Simulation summary

r²SCAN + SOC run on WMo2Se4S2 [#156], hole carriers (remark: The undoped crystal's own electrons and holes change the coefficient by 10 μV/K or more up to 10¹⁹ per cm³ at 900 K, and the second set's often at heavier doping and lower temperature too. Those values hang on the gap, and on giving electrons and holes the same relaxation time. r2SCAN usually makes a gap too narrow. HSE06 gives these bands a gap of 1.13 eV) finished: largest ratio of power factor to scattering time at 300 K = 6.7 ×10¹⁰ W/(m K² s), largest ratio of power factor to scattering time at 600 K = 19 ×10¹⁰ W/(m K² s), largest ratio of power factor to scattering time at 900 K = 34 ×10¹⁰ W/(m K² s)
HSE06 + SOC run on TlIn3S5 (thallium indium sulfide) [#12], hole carriers finished: largest ratio of power factor to scattering time at 900 K = 34 ×10¹⁰ W/(m K² s)
HSE06 + SOC run on ZrCuSiP [#129], conduction electrons finished: largest ratio of power factor to scattering time at 600 K = 2.5 ×10¹⁰ W/(m K² s)
r²SCAN + SOC run on Ba3Sn2 intermetallic [#96], hole carriers (remark: The undoped crystal's own electrons and holes change the coefficient by 10 μV/K or more up to 10¹⁹ per cm³ at 600 K and up to 10²⁰ at 900 K, and the second set's often at heavier doping and lower temperature too. Those values, of which some even have their sign reversed, hang on the gap, and on giving electrons and holes the same relaxation time. r2SCAN usually makes a gap too narrow. HSE06 gives these bands a gap of 0.71 eV) finished: largest ratio of power factor to scattering time at 300 K = 9.7 ×10¹⁰ W/(m K² s), largest ratio of power factor to scattering time at 600 K = 11 ×10¹⁰ W/(m K² s), largest ratio of power factor to scattering time at 900 K = 12 ×10¹⁰ W/(m K² s)
HSE06 + SOC run on LaNb7O19 [P321], electrons finished: largest ratio of power factor to scattering time at 300 K = 6.2 ×10¹⁰ W/(m K² s), largest ratio of power factor to scattering time at 600 K = 7.0 ×10¹⁰ W/(m K² s), largest ratio of power factor to scattering time at 900 K = 7.6 ×10¹⁰ W/(m K² s)
r²SCAN + SOC run on Hg5Te4S [#160], hole carriers (remark: The undoped crystal's own electrons and holes change the coefficient by 10 μV/K or more up to 10¹⁹ per cm³ at 300 K, up to 10²⁰ at 600 K and up to 10²⁰ at 900 K, and the second set's often at heavier doping and lower temperature too. Those values, of which some even have their sign reversed, hang on the gap, and on giving electrons and holes the same relaxation time. r2SCAN usually makes a gap too narrow) finished: largest ratio of power factor to scattering time at 300 K = 3.1 ×10¹⁰ W/(m K² s), largest ratio of power factor to scattering time at 600 K = 9.2 ×10¹⁰ W/(m K² s), largest ratio of power factor to scattering time at 900 K = 16 ×10¹⁰ W/(m K² s)
r²SCAN + SOC run on LaMg3As3 [P63/mmc], holes (remark: The undoped crystal's own electrons and holes change the coefficient by 10 μV/K or more up to 10¹⁸ per cm³ at 900 K, and the second set's often at heavier doping and lower temperature too. Those values hang on the gap, and on giving electrons and holes the same relaxation time. r2SCAN usually makes a gap too narrow. HSE06 gives these bands a gap of 1.20 eV) finished: largest ratio of power factor to scattering time at 300 K = 5.1 ×10¹⁰ W/(m K² s), largest ratio of power factor to scattering time at 600 K = 16 ×10¹⁰ W/(m K² s), largest ratio of power factor to scattering time at 900 K = 33 ×10¹⁰ W/(m K² s)
r²SCAN + SOC run on Y2Ti4O11 (yttrium titanium oxide) [#15], hole carriers (remark: The holes are so heavy that they may hop rather than move in bands, which the calculation assumes) finished: largest ratio of power factor to scattering time at 300 K = 11 ×10¹⁰ W/(m K² s), largest ratio of power factor to scattering time at 600 K = 16 ×10¹⁰ W/(m K² s), largest ratio of power factor to scattering time at 900 K = 17 ×10¹⁰ W/(m K² s)
HSE06 + SOC run on Li2CeP2 (lithium cerium phosphide) [#164], conduction electrons (remark: The electrons are so heavy that they may hop rather than move in bands, which the calculation assumes) finished: largest ratio of power factor to scattering time at 300 K = 12 ×10¹⁰ W/(m K² s), largest ratio of power factor to scattering time at 600 K = 16 ×10¹⁰ W/(m K² s), largest ratio of power factor to scattering time at 900 K = 17 ×10¹⁰ W/(m K² s)
r²SCAN + SOC run on C2H3KN8O2 [#2], conduction electrons finished: largest ratio of power factor to scattering time at 900 K = 8.5 ×10¹⁰ W/(m K² s)
HSE06 + SOC run on SrLuCuS3 [Cmcm], holes finished: largest ratio of power factor to scattering time at 300 K = 8.3 ×10¹⁰ W/(m K² s), largest ratio of power factor to scattering time at 600 K = 25 ×10¹⁰ W/(m K² s), largest ratio of power factor to scattering time at 900 K = 41 ×10¹⁰ W/(m K² s)
r²SCAN + SOC run on TaNiTe5 (tantalum nickel telluride) [#63], conduction electrons (remark: The undoped crystal's own electrons and holes change the coefficient by 10 μV/K or more up to 10²⁰ per cm³ at 300 K, up to 10²⁰ at 600 K and up to 10²¹ at 900 K, and the second set's often at heavier doping and lower temperature too. Those values hang on the overlap, and on giving electrons and holes the same relaxation time. r2SCAN can close a real gap. HSE06 gives these bands no gap) finished: largest ratio of power factor to scattering time at 300 K = 0.061 ×10¹⁰ W/(m K² s)
r²SCAN + SOC run on Al8C3N4 [R-3m], electrons (remark: The undoped crystal's own electrons and holes change the coefficient by 10 μV/K or more up to 10²¹ per cm³ at 300 K, up to 10²¹ at 600 K and up to 10²¹ at 900 K, and the second set's often at heavier doping and lower temperature too. Those values hang on the overlap, and on giving electrons and holes the same relaxation time. r2SCAN can close a real gap. HSE06 gives these bands no gap) finished: largest ratio of power factor to scattering time at 600 K = 0.060 ×10¹⁰ W/(m K² s), largest ratio of power factor to scattering time at 900 K = 0.37 ×10¹⁰ W/(m K² s)
HSE06 + SOC run on CuInSe2 (copper indium diselenide) [#115], hole carriers finished: largest ratio of power factor to scattering time at 300 K = 9.8 ×10¹⁰ W/(m K² s), largest ratio of power factor to scattering time at 600 K = 33 ×10¹⁰ W/(m K² s), largest ratio of power factor to scattering time at 900 K = 62 ×10¹⁰ W/(m K² s)
HSE06 + SOC run on C12H14O16Zn3 (zinc citrate dihydrate) [#2], conduction electrons (remark: The electrons are so heavy that they may hop rather than move in bands, which the calculation assumes) finished: largest ratio of power factor to scattering time at 300 K = 9.6 ×10¹⁰ W/(m K² s), largest ratio of power factor to scattering time at 600 K = 10 ×10¹⁰ W/(m K² s), largest ratio of power factor to scattering time at 900 K = 10 ×10¹⁰ W/(m K² s)
HSE06 + SOC run on WMo2Te6 [P3m1], holes finished: maximum PF/τ at 300 K with a Seebeck coefficient of at least 100 μV/K in magnitude = 2.3 ×10¹⁰ W/(m K² s), maximum PF/τ at 600 K with a Seebeck coefficient of at least 100 μV/K in magnitude = 4.2 ×10¹⁰ W/(m K² s)
r²SCAN + SOC run on TiP2O7 [Pa-3], holes (remark: The holes are so heavy that they may hop rather than move in bands, which the calculation assumes) finished: largest ratio of power factor to scattering time at 300 K = 11 ×10¹⁰ W/(m K² s), largest ratio of power factor to scattering time at 600 K = 11 ×10¹⁰ W/(m K² s), largest ratio of power factor to scattering time at 900 K = 11 ×10¹⁰ W/(m K² s)
HSE06 + SOC run on Sb2O(SO4)(TeO3) [#2], hole carriers finished: largest ratio of power factor to scattering time at 300 K = 9.3 ×10¹⁰ W/(m K² s), largest ratio of power factor to scattering time at 600 K = 17 ×10¹⁰ W/(m K² s), largest ratio of power factor to scattering time at 900 K = 21 ×10¹⁰ W/(m K² s)
HSE06 + SOC run on Sc(NH3)Cl3 [#2], conduction electrons finished: largest ratio of power factor to scattering time at 600 K = 8.5 ×10¹⁰ W/(m K² s), largest ratio of power factor to scattering time at 900 K = 8.6 ×10¹⁰ W/(m K² s)
r²SCAN + SOC run on ScZn3P3 (scandium zinc phosphide) [#194], hole carriers (remark: The undoped crystal's own electrons and holes change the coefficient by 10 μV/K or more up to 10¹⁹ per cm³ at 600 K and up to 10²⁰ at 900 K, and the second set's often at heavier doping and lower temperature too. Those values hang on the gap, and on giving electrons and holes the same relaxation time. r2SCAN usually makes a gap too narrow) finished: maximum PF/τ at 300 K with a Seebeck coefficient of at least 100 μV/K in magnitude = 5.3 ×10¹⁰ W/(m K² s), maximum PF/τ at 600 K with a Seebeck coefficient of at least 100 μV/K in magnitude = 13 ×10¹⁰ W/(m K² s)
HSE06 + SOC run on kilchoanite (tricalcium disilicate), hole carriers (remark: The holes are so heavy that they may hop rather than move in bands, which the calculation assumes) finished: largest ratio of power factor to scattering time at 300 K = 5.5 ×10¹⁰ W/(m K² s)
HSE06 + SOC run on CsSb(PO4)2 [P-3], holes finished: largest ratio of power factor to scattering time at 900 K = 19 ×10¹⁰ W/(m K² s)
r²SCAN + SOC run on RbZn(HSeO3)2Br [P2/c], electrons finished: largest ratio of power factor to scattering time at 900 K = 19 ×10¹⁰ W/(m K² s)
r²SCAN + SOC run on Rb4CaBr6 (rubidium calcium bromide) [#167], hole carriers (remark: The holes are so heavy that they may hop rather than move in bands, which the calculation assumes) finished: largest ratio of power factor to scattering time at 300 K = 2.4 ×10¹⁰ W/(m K² s), largest ratio of power factor to scattering time at 600 K = 3.2 ×10¹⁰ W/(m K² s), largest ratio of power factor to scattering time at 900 K = 3.6 ×10¹⁰ W/(m K² s)